At the AM05 level, PbHf2ZrO7 (P21/m) (remark: doubtful: it includes the strain energy of another functional's geometry) shows a ΔE_mix vs. P21/m PbZr3O7 and P21/m PbHf3O7 of -1.284 meV per atom.
According to SevenNet-l3i5+D3(BJ) (machine-learned potential), Pb2Hf5ZrO14 (Pm) has a ΔE_mix vs. P21/m PbZr3O7 and P21/m PbHf3O7 of -0.585 meV per atom.